the reaction chd* → cyclo[CH2CHCHCHCHCH]* + H* on Ru(0001) precovered with 1.9 (Cp) per nm², 1.59 nm² cell, chd: 1,3-cyclohexadiene / rev-vdW-DF2 / C-H distance in the transition state (breaking bond) 1.38 Å / magnitude of the transition state's imaginary frequency (rigid slab) 543 cm-1 / net Bader charge on the adsorbate in the transition state -0.48 e / zero-point correction to the forward barrier -0.13 eV
the reaction Ni(iPr-dad)2* → Ni(CH3CH(CH3)NCHCHNC(CH3)CH3)(iPr-dad)* + H* on Ni/Si-terminated NiSi(111) precovered with 2.6 Si per nm², 1.54 nm² cell, iPr-dad: 1,4-diisopropyl-1,4-diazabutadiene / rev-vdW-DF2 (remark: DFT didn't follow the whole path) / C-H distance in the transition state (breaking bond) 1.73 Å / magnitude of the transition state's imaginary frequency (rigid slab) 617 cm-1 / net Bader charge on the adsorbate in the transition state -0.06 e / zero-point correction to the forward barrier -0.19 eV
the reaction cyclo[C(CH2CH3)CH2CH2CH2CH2]* → cyclo[C(CH2CH3)CH2CH2CH2CH]* + H* on Al-terminated NiAl(100) / rev-vdW-DF2 / C-H distance in the transition state (breaking bond) 1.87 Å / magnitude of the transition state's imaginary frequency (rigid slab) 472 cm-1 / net Bader charge on the adsorbate in the transition state -0.93 e / zero-point correction to the forward barrier -0.15 eV
decomposition of surface-bound Ir(CH2CHCH2)3 to surface-bound Ir(CH2CHCH2)2(CH2CCH2) and H on Ir(111) with 7.4 coadsorbed O atoms per nm², cell cross-section 1.61 nm^2 / rev-vdW-DF2 (remark: the barrier may be far too high, as the path may not begin at the reactant's lowest pose) / C-H distance in the transition state (breaking bond) 1.70 Å / magnitude of the transition state's imaginary frequency (rigid slab) 409 cm-1 / net Bader charge on the adsorbate in the transition state 0.33 e / zero-point correction to the forward barrier -0.20 eV
the reaction Ru(C6H6)(chd)* → Ru(cyclo[CH2CHCHCHCHCH])(C6H6)* + H* on Al-terminated RuAl(100) precovered with 1.2 chd per nm², 1.61 nm² cell, chd: 1,3-cyclohexadiene / rev-vdW-DF2 / C-H distance in the transition state (breaking bond) 1.67 Å / magnitude of the transition state's imaginary frequency (rigid slab) 599 cm-1 / net Bader charge on the adsorbate in the transition state -1.00 e / zero-point correction to the forward barrier -0.23 eV
CH3O* → HCHO* + H* on Hf/N-terminated HfN(100) / rev-vdW-DF2 / C-H distance in the transition state (breaking bond) 2.52 Å / magnitude of the transition state's imaginary frequency (rigid slab) 126 cm-1 / net Bader charge on the adsorbate in the transition state -0.90 e / zero-point correction to the forward barrier -0.19 eV
Cu(C2H5)* → Cu(C2H4)* + H* on Al/Cu-terminated θ-CuAl2(101) / rev-vdW-DF2 / C-H distance in the transition state (breaking bond) 1.71 Å / magnitude of the transition state's imaginary frequency (rigid slab) 742 cm-1 / net Bader charge on the adsorbate in the transition state -1.34 e / zero-point correction to the forward barrier -0.15 eV
the reaction Rh(CH2CHCHCH2)(Cp)* → Rh(CH2CHCCH2)(Cp)* + H* on Rh(211) precovered with 1.7 (Cp) per nm², 1.78 nm² cell / rev-vdW-DF2 (remark: the layer rearranges into a higher form than its reference, and a lower one may exist; the search may have missed a lower arrangement of the layer) / C-H distance in the transition state (breaking bond) 1.54 Å / magnitude of the transition state's imaginary frequency (rigid slab) 622 cm-1 / net Bader charge on the adsorbate in the transition state -0.49 e / zero-point correction to the forward barrier -0.16 eV
elementary step cyclo[CCH(O)CHCHCH]* → cyclo[C(O)CCHCHCH]* + H* on the Cu(111) surface / rev-vdW-DF2 / C-H distance in the transition state (breaking bond) 1.53 Å / magnitude of the transition state's imaginary frequency (rigid slab) 798 cm-1 / net Bader charge on the adsorbate in the transition state -0.95 e / zero-point correction to the forward barrier -0.18 eV
the reaction Cu(Me-amd)* → Cu(CH3NC(CH3)NCH2)* + H* on Al/Cu-terminated η2-CuAl(001) (axes b < c < a), Me-amd: N,N'-dimethylacetamidinate / rev-vdW-DF2 (remark: the barrier may be too low, as DFT didn't follow the whole path) / C-H distance in the transition state (breaking bond) 2.39 Å / magnitude of the transition state's imaginary frequency (rigid slab) 72 cm-1 / net Bader charge on the adsorbate in the transition state -1.55 e / zero-point correction to the forward barrier -0.18 eV
elementary step CH3CH2CH* + * → CH3CH2C* + H* on Ni2Al3(10-11) with Al termination / rev-vdW-DF2 / C-H distance in the transition state (breaking bond) 1.61 Å / magnitude of the transition state's imaginary frequency (rigid slab) 1044 cm-1 / net Bader charge on the adsorbate in the transition state -2.11 e / zero-point correction to the forward barrier -0.15 eV
surface reaction CH2CC* → CHCC* + H* on aluminum-terminated D023-ZrAl3(110) / rev-vdW-DF2 / C-H distance in the transition state (breaking bond) 1.65 Å / magnitude of the transition state's imaginary frequency (rigid slab) 1315 cm-1 / net Bader charge on the adsorbate in the transition state -3.02 e / zero-point correction to the forward barrier -0.18 eV
the reaction Co(CH2CHCH2)(CO)3* → Co(CH2CHCH)(CO)3* + H* on Si-terminated CoSi2(111) precovered with 5.4 CH3 per nm², 1.49 nm² cell / rev-vdW-DF2 (remark: the surface itself rearranges) / C-H distance in the transition state (breaking bond) 1.45 Å / magnitude of the transition state's imaginary frequency (rigid slab) 1116 cm-1 / net Bader charge on the adsorbate in the transition state -2.06 e / zero-point correction to the forward barrier -0.20 eV
reaction Sc(Me-amd)Cp2* → Sc(CH3NC(CH3)NCH2)Cp2* + H* on Al/Sc-terminated Al3Sc(111) precovered with 2.0 (Cp) per nm², 2.03 nm² cell, Me-amd: N,N'-dimethylacetamidinate / rev-vdW-DF2 / C-H distance in the transition state (breaking bond) 1.99 Å / magnitude of the transition state's imaginary frequency (rigid slab) 254 cm-1 / net Bader charge on the adsorbate in the transition state -0.48 e / zero-point correction to the forward barrier -0.18 eV
the reaction cyclo[CH2CH2CH2CH2CH2CH2CH2CH2]* → cyclo[CH2CH2CH2CH2CH2CH2CH2CH]* + H* on Pt(111) / rev-vdW-DF2 / C-H distance in the transition state (breaking bond) 1.66 Å / magnitude of the transition state's imaginary frequency (rigid slab) 820 cm-1 / net Bader charge on the adsorbate in the transition state 0.26 e / zero-point correction to the forward barrier -0.12 eV
the reaction Mo(N(CH3)2)4* → Mo(CH3NCH2)(N(CH3)2)3* + H* on Mo(321) precovered with 5.4 CH3 per nm², 1.67 nm² cell / rev-vdW-DF2 (remark: the layer rearranges into a higher form than its reference, and a lower one may exist; the search may have missed a lower arrangement of the layer) / C-H distance in the transition state (breaking bond) 1.51 Å / magnitude of the transition state's imaginary frequency (rigid slab) 738 cm-1 / net Bader charge on the adsorbate in the transition state -0.92 e / zero-point correction to the forward barrier -0.20 eV